{"compound": "Cu5FeSe6", "space_group": "P3m1, No. 156", "system": "+3% (0001) biaxial strain", "method": "PBEsol", "out-of-plane strain ε_⊥ for the (0001) orientation [%]": -2.088}